| formula | symmetry | measured | method | result |
|---|---|---|---|---|
| 6H-perovskite Ba3NiIr2O9 | - | - | r2SCAN meta-GGA | mass density 8.16 g/cm3; formation energy ΔEcp relative to the most competing phases 16 meV atom⁻¹; energy of cohesion 5.25 eV per atom; electronic density of states at the Fermi level N(EF) 0.48 per eV per atom |
| ScSb3S6 | R-3 | - | r2SCAN+rVV10 | mass density 3.89 g/cm3; formation energy ΔEcp relative to the most competing phases 80 meV atom⁻¹; energy of cohesion 3.80 eV per atom |
| TiMo3N4 | Pm-3m | - | r2SCAN meta-GGA | mass density 8.03 g/cm3; formation energy ΔEcp relative to the most competing phases 310 meV atom⁻¹; electronic density of states at the Fermi level N(EF) 0.55 per eV per atom |
| Fe7Ni3 | P4/mmm | - | r2SCAN meta-GGA | mass density 8.20 g/cm3; formation energy ΔEcp relative to the most competing phases 33 meV atom⁻¹; energy of cohesion 4.70 eV per atom; electronic density of states at the Fermi level N(EF) 0.65 per eV per atom |
| YMgZn4 | P6/mmm | - | r2SCAN meta-GGA | mass density 5.70 g/cm3; formation energy ΔEcp relative to the most competing phases 0 meV atom⁻¹; energy of cohesion 2.28 eV per atom; electronic density of states at the Fermi level N(EF) 0.48 per eV per atom |
| Zr3In | P4/mmm | - | r2SCAN+rVV10 | mass density 7.09 g/cm3; formation energy ΔEcp relative to the most competing phases 108 meV atom⁻¹; energy of cohesion 5.35 eV per atom; electronic density of states at the Fermi level N(EF) 0.91 per eV per atom |
| RuTeSe | P213 | - | r2SCAN+rVV10 | mass density 8.61 g/cm3; formation energy ΔEcp relative to the most competing phases 12 meV atom⁻¹; energy of cohesion 4.44 eV per atom |
| Heusler Co2NbAl | Fm-3m | - | r2SCAN meta-GGA | mass density 7.55 g/cm3; formation energy ΔEcp relative to the most competing phases -123 meV atom⁻¹; energy of cohesion 5.33 eV per atom; electronic density of states at the Fermi level N(EF) 0.20 per eV per atom |
| Ce3Te4 | I-43d | - | r2SCAN meta-GGA | mass density 6.81 g/cm3; formation energy ΔEcp relative to the most competing phases -6 meV atom⁻¹; energy of cohesion 4.77 eV per atom; electronic density of states at the Fermi level N(EF) 1.21 per eV per atom |
| YMoF6 | R-3 | - | r2SCAN+U | mass density 3.47 g/cm3; formation energy ΔEcp relative to the most competing phases 53 meV atom⁻¹ |
| Mg16Al12Sn | I-43m | - | r2SCAN meta-GGA | mass density 2.40 g/cm3; formation energy ΔEcp relative to the most competing phases 49 meV atom⁻¹; energy of cohesion 2.54 eV per atom; electronic density of states at the Fermi level N(EF) 0.41 per eV per atom |
| SrGeN | P4/nmm | - | r2SCAN+rVV10 | mass density 5.26 g/cm3; formation energy ΔEcp relative to the most competing phases 54 meV atom⁻¹; energy of cohesion 4.34 eV per atom; electronic density of states at the Fermi level N(EF) 0.20 per eV per atom |
| RbLiO | Pnma | - | rev-vdW-DF2 | mass density 3.54 g/cm3; formation energy ΔEcp relative to the most competing phases -4 meV atom⁻¹ |
| U2Co3Ge | P63/mmc | - | r2SCAN meta-GGA | mass density 13.80 g/cm3; formation energy ΔEcp relative to the most competing phases -17 meV atom⁻¹; energy of cohesion 5.10 eV per atom; electronic density of states at the Fermi level N(EF) 0.99 per eV per atom |
| TaGe2 | P6222 | density 11.28 g/cm³ (CrSi2 type, pycnometric) | DFT (PBEsol) | mass density 11.42 g/cm3; formation energy ΔEcp relative to the most competing phases -73 meV atom⁻¹; electronic density of states at the Fermi level N(EF) 0.41 per eV per atom |
| SrTi2Nb2O6 | P4/mmm | - | r2SCAN meta-GGA | mass density 5.75 g/cm3; formation energy ΔEcp relative to the most competing phases 28 meV atom⁻¹; energy of cohesion 6.60 eV per atom; electronic density of states at the Fermi level N(EF) 0.15 per eV per atom |
| Nd2Rh2Pd4B | P4/mmm | - | r2SCAN meta-GGA | mass density 10.39 g/cm3; formation energy ΔEcp relative to the most competing phases -25 meV atom⁻¹; electronic density of states at the Fermi level N(EF) 0.20 per eV per atom |
| Rh2NbGa | Fm-3m | - | r2SCAN meta-GGA | mass density 10.22 g/cm3; formation energy ΔEcp relative to the most competing phases 130 meV atom⁻¹; energy of cohesion 5.58 eV per atom; electronic density of states at the Fermi level N(EF) 0.88 per eV per atom |
| CeNi(BO3)2 | R-3 | - | r2SCAN+U | mass density 4.95 g/cm3; formation energy ΔEcp relative to the most competing phases 29 meV atom⁻¹ |
| BaMg3TiN4 | Cm | - | r2SCAN meta-GGA | mass density 4.16 g/cm3; formation energy ΔEcp relative to the most competing phases -11 meV atom⁻¹; energy of cohesion 4.65 eV per atom |
| Ba2ZnSb2 | Ibam | - | r2SCAN meta-GGA | mass density 5.35 g/cm3; formation energy ΔEcp relative to the most competing phases -64 meV atom⁻¹; energy of cohesion 3.20 eV per atom |
| Hf4N3 | R-3m | - | DFT (PBEsol) | mass density 13.79 g/cm3; formation energy ΔEcp relative to the most competing phases -2 meV atom⁻¹; electronic density of states at the Fermi level N(EF) 0.39 per eV per atom |
| MgZrN2 | P3m1 | - | r2SCAN meta-GGA | mass density 4.70 g/cm3; formation energy ΔEcp relative to the most competing phases 96 meV atom⁻¹; energy of cohesion 5.76 eV per atom |
| wurtzite gallium phosphide | - | GaP (F-43m): cohesive energy 165.8 kcal/mol; GaP (zincblende, F-43m): density 4.14 g/cm³ (300 K) | r2SCAN+rVV10 | mass density 4.16 g/cm3; formation energy ΔEcp relative to the most competing phases 10 meV atom⁻¹; energy of cohesion 3.79 eV per atom |
| GdMoO5 | P21/c | - | r2SCAN meta-GGA | mass density 5.32 g/cm3; formation energy ΔEcp relative to the most competing phases 53 meV atom⁻¹; energy of cohesion 6.01 eV per atom |
| InAlO3 | Pnma | - | r2SCAN meta-GGA | mass density 6.44 g/cm3; formation energy ΔEcp relative to the most competing phases 47 meV atom⁻¹; energy of cohesion 5.44 eV per atom |
| Pr2BiN | P4/nmm | - | r2SCAN+rVV10 | mass density 7.88 g/cm3; formation energy ΔEcp relative to the most competing phases 7 meV atom⁻¹; electronic density of states at the Fermi level N(EF) 0.13 per eV per atom |
| PdSnAs | P21/c | - | r2SCAN+rVV10 | mass density 8.22 g/cm3; formation energy ΔEcp relative to the most competing phases 13 meV atom⁻¹; energy of cohesion 4.02 eV per atom; electronic density of states at the Fermi level N(EF) 0.16 per eV per atom |
| Sc3SnO | P4/mbm | - | r2SCAN meta-GGA | mass density 5.07 g/cm3; formation energy ΔEcp relative to the most competing phases 62 meV atom⁻¹; energy of cohesion 5.25 eV per atom; electronic density of states at the Fermi level N(EF) 0.61 per eV per atom |
| W2CuAl5 | P-4m2 | - | r2SCAN meta-GGA | mass density 8.15 g/cm3; formation energy ΔEcp relative to the most competing phases 1 meV atom⁻¹; electronic density of states at the Fermi level N(EF) 0.09 per eV per atom |
| Sr3MnTi2O9 | P-3m1 | - | r2SCAN+U | mass density 5.32 g/cm3; formation energy ΔEcp relative to the most competing phases -1 meV atom⁻¹ |
| LuYO2(O2) | Cm | - | r2SCAN+rVV10 | mass density 7.33 g/cm3; formation energy ΔEcp relative to the most competing phases 7 meV atom⁻¹; energy of cohesion 6.67 eV per atom |